DFT results

| Formula | Case | Method | Remark | Quadrupole coupling C_Q of ¹⁷O [MHz] | Field-gradient asymmetry η |
|---|---|---|---|---|---|
| InGaZnO4 (amorphous, low density, 5.53 g/cm³) | O atom (neighbours Ga at 1.87 Å (which has 5 O), In at 2.06 Å (5 O), In at 2.22 Å (5 O); 2.8 Å from the defect) at an O vacancy holding two H (charge 0; as two H on metals; the missing O was bonded to 1 In and 2 Ga; nearest metals Ga at 1.6 Å, In at 2.2 Å, Ga at 2.5 Å, Zn at 2.9 Å and Ga at 3.6 Å) | r²SCAN | such values missed their lab check; a learned potential made the glass | 4.12 | 0.57 |